formula, space group, system, functional, remark, result
O vacancy near the interface of amorphous Al2O3 on bixbyite In2O3(001), -, "2.5 Å into the bixbyite In2O3 from interface 2, at a site bonded to 4 In, Fermi level at the VBM of bixbyite In2O3, against O2 molecules", hybrid DFT (HSE06), one site in one model; not checked against measurements, defect formation energy in charge state +2 -1.42 eV; defect formation energy in charge state +1 1.32 eV; defect formation energy in charge state 0 4.12 eV
glassy SiO_x at x = 1.75 (Si40O70 structural model), -, "reaction Si-Si + HBr → Si-Br + H-Si of one molecule with one Si-Si bond, reactant complex, at a typical 2.35 Å Si–Si bond, attacked Si bonded to 3 O and 1 Si, leaving Si to 3 O and 1 Si at 106°, 109° and 117° to the bond", r2SCAN+rVV10, the glass is a bond-switching model, q_Bader(attacked Si) 2.50 e; net atomic charge of the leaving Si from Bader analysis 2.48 e; Bader charge of the molecule-derived Br -0.15 e; Bader charge q(H) of the transferred atom 0.17 e
thermal ALD cycle CoH(PF3)4 → purge → SiH3CH3 → purge for CoSi2 on the Si-terminated (111) surface of CoSi2, -, "doses: 10 Pa for 2 s then 100 Pa for 10 s, with 5 s purges", a mean-field microkinetic model on RPBE//rev-vdW-DF2 (worse than guessing on published processes), "this model missed its lab check; growth from the precursor alone may be false; saturation is unsure, as dense layers rebuild the surface; no growth of CoSi2, with solid C favoured; that may be false, as this functional puts deposition too far uphill", net Co atom uptake per ALD cycle at 400 °C 0.00 atoms/nm²; net Si atom uptake per ALD cycle at 400 °C 0.00 atoms/nm²
monoclinic hafnium oxide, "P2_1/c, #14", "magnesium–sulfur complex (Mg_Hf–S_O), charge +1, spin 1/2, on the O site with 3 Hf at a mean 2.08 Å, about C1 symmetry, nucleus: S with 1 O at 1.61 Å, 1 Mg at 2.43 Å and 2 Hf at 2.70 to 2.95 Å, part of the defect and with the most spin", DD-PBE0 on HSE06 geometries, this charge is never the stable one, ³³S nuclear quadrupole coupling constant 52.0 MHz; spin density integrated over the atom's Voronoi cell 0.601 electrons